Calculated properties

Calculations on a 2-atom Nb cluster on the bare GaAs(110) surface (best structure from the search, no reaction with the substrate) with HSE06+D3(BJ)//r2SCAN+rVV10 (remark: the same calculation in r2SCAN+rVV10 missed its lab check; an atom lies within the surface; rests on an intact structure that is metastable against reacting with the surface) yield an average adatom–adatom binding energy per atom of the cluster, isolated-adatom reference (positive = attractive) of 0.44 eV, a single-atom removal energy, referenced to an isolated adatom on the surface of 0.88 eV and a binding energy per atom relative to free atoms (positive = bound) of 4.87 eV.
With rev-vdW-DF2, we obtain for Mg5 supported on trimethylsilylated α-cristobalite SiO<sub>2</sub>(101) with OSiMe3 and OH surface densities of 2.4 and 2.4 nm⁻², respectively (best structure from the search, no reaction with the substrate) (remark: the same calculation in r2SCAN+rVV10 missed its lab check; an atom lies within the surface; may include a change of the surface itself; includes the cost of raising sunken adatoms to the surface; rests on an intact structure that is metastable against reacting with the surface) an average adatom–adatom binding energy per atom of the cluster, isolated-adatom reference (positive = attractive) of 0.22 eV.
Calculations on a 4-atom antimony cluster supported on clean CoSi<sub>2</sub>(111) with Si-Co-Si trilayer termination (best structure from the search, no reaction with the substrate) with RPBE (remark: the same calculation in r2SCAN+rVV10 missed its lab check) yield an average adatom–adatom binding energy per atom of the cluster, isolated-adatom reference (positive = attractive) of -0.25 eV, a single-atom removal energy, referenced to an isolated adatom on the surface of -0.55 eV, a binding energy per atom relative to free atoms (positive = bound) of 3.03 eV and an energy to split into supported clusters of 2 and 2 atoms of 0.12 eV.
Calculations on Fe_2 on F-terminated TiN(111), F filling every site of the next N layer (best structure from the search, no reaction with the substrate) with RPBE (remark: the same calculation in r2SCAN+rVV10 missed its lab check; rests on an intact structure that is metastable against reacting with the surface; a cluster changed between flat and heaped in this method; an idealized termination) yield an average adatom–adatom binding energy per atom of the cluster, isolated-adatom reference (positive = attractive) of 0.83 eV, a single-atom removal energy, referenced to an isolated adatom on the surface of 1.66 eV, an excess energy per atom relative to the bulk metal of 3.09 eV and a binding energy per atom relative to free atoms (positive = bound) of 1.18 eV.